* IGZO (InGaZnO4) (P2/m), O_i, row-ordered Ga/Zn, charge state -2: DFT (r2SCAN) Q_O (Bader, single atom at r = 0.0 Å from the defect centre) -1.28 e, Q_Ga (Bader, single atom at r = 1.9 Å from the defect centre) 1.91 e, Q_Zn (Bader, single atom at r = 2.0 Å from the defect centre) 1.33 e, Q_Zn (Bader, single atom at r = 2.1 Å from the defect centre) 1.36 e, Q_Zn (Bader, single atom at r = 2.2 Å from the defect centre) 1.36 e, avg. Bader charge (2 O sites, 2.4 Å from defect center) -1.31 e
* crystalline HfO2 (P21/c), etch reaction HfO2(s) + 4 CH3COOH(g) → Hf(CH3COO)4(g) + 2 H2O(g): HSE06-D3(BJ)//r2SCAN+rVV10 (remark: only r2SCAN+rVV10 has a lab check's verdict) ΔE_rxn per atom removed (overall reaction) 0.61 eV
* the gas-phase reaction Cu(iPr-amd) → Cu(CH3) + CH3CH(CH3)NC(CH3)NCHCH3, iPr-amd: N,N'-diisopropylacetamidinate: ωB97M(2)//PBE0-D3(BJ) (remark: the same calculation in ωB97M-V missed its lab check on main-group barriers; the saddle lies below the separated products) enthalpy of activation at 298 K for a single step 84.5 kJ/mol
* rhodium silicide (RhSi) (P213), free-standing [111] nanowire (d = 0.64 nm), 20 atoms per unit cell, composition Rh10Si10: RPBE on rescaled r2SCAN geometries (remark: this method missed its lab check on elements' work functions; counted from a Fermi level inside its gap) Φ 4.35 eV
* cation-codoped polar orthorhombic HfO2 containing Lu (12.5% of cation sites) and Nb (12.5% of cation sites), 0 GPa, Hf24Lu4Nb4O64 quasirandom supercell, single configuration: DFT (r2SCAN) (remark: not checked against measurements) a lattice parameter 5.258 angstrom, lattice constant b 5.037 angstrom, unit-cell parameter c 5.071 angstrom
* (0001) surface of β-Si3N4 bearing 6.0 NH2 and 6.0 NH per square nanometer, band of the symmetric N-H stretch of hydrogen-bonded NH2 bonded to Si (one mode per cell) at the reacting site after the step N-H* + HfCp(NMe2)3 → N-Hf(C5H5)(NMe2)2* + HNMe2, lateral cell size 1.5 nm²: r2SCAN+rVV10 (remark: such values missed their lab check in r2SCAN+rVV10; the product may have lower forms; rough for a hydrogen-bonded group) band position with Morse anharmonic correction 3271 cm-1
* rupture of the Si–N linkage upon HF2⁻ attack on Si(NH2)2F–NHSiH3 (a molecular model of silicon nitride) in aqueous media, 3 additional H2O treated explicitly, etchant at 1 mol dm⁻³, associative route as a second alternative to the lowest found: LC-ωPBE-D3(BJ)/SMD//B3LYP-D4 (remark: this method missed its lab check; ωB97M-V's Si-N barriers are far below those from measured etch rates) effective activation Gibbs energy at 25 °C (maximum rise above the lowest preceding minimum, reactants included) 63.3 kJ/mol
* amorphous In-Ga-O with In:Ga = 1:1, Ga atom (bonded to 6 O; 3.69 Å from the defect) at an O vacancy holding one H (charge +1; as H on metal; the missing O was bonded to 4 In; nearest metals In at 2.2 Å, In at 2.3 Å, In at 2.4 Å, In at 2.5 Å and In at 3.7 Å): DFT (r2SCAN) (remark: not checked against measurements; a learned potential made the glass; without the cell's charged background, about 0.2 eV higher per unit of positive charge; with the core hole its sign may differ) Ga 1s BE shift (initial state only) vs. mean Ga BE of the defect-free film -0.18 eV, initial-state chemical shift of the Ga 1s XPS binding energy from the same atom's defect-free value -0.01 eV
* Fd-3m Ge with [Te_Ge] = 1.4×10²¹ cm⁻³ (3.12% of lattice sites), periodic arrangement of neutral dopant atoms, undoped bulk r2SCAN cell dimensions, without spin-orbit coupling, E_CBM evaluated at L: LAK on r2SCAN geometries (remark: the same calculation in HSE06 missed its lab check; the sampled k-points may miss some valleys) blue shift of the absorption edge of the undoped host at the same electron concentration in jellium 0.605 eV, Drude effective mass of the pure host with as many conduction electrons on a homogeneous positive background 0.258 m_e, bare plasma energy of the jellium-doped host at the same electron density 3.82 eV
* gas-phase silyl group transfer between AlF3 and SiH2Cl2 producing Al(SiHCl2)F2 and HF: CCSD(T)//ωB97X-D3(BJ) (remark: not checked against measurements) activation enthalpy at 298 K relative to the separated reactants on the singlet surface 180.6 kJ/mol
* adsorbed HCHO on hydroxylated alpha-Al2O3(0001), 15.3 bridging OH/nm², molecularly adsorbed at 0.73 per nm²: r2SCAN+rVV10 d_min(H···O) for O-H···O hydrogen bonds donated by the surface 1.95 angstrom, largest change in carbon-oxygen bond length on adsorption 0.018 angstrom, largest change in carbon-hydrogen bond length on adsorption -0.007 angstrom
* Al3Sc (Pm-3m), interstitial He, most stable site, He next to 6 Al: DFT (r2SCAN) ħω_min of the three He normal modes (frozen host) 67 meV, intermediate ħω of the three localized He modes in a rigid host lattice 67 meV, ħω_max of the three He modes (fixed host) 67 meV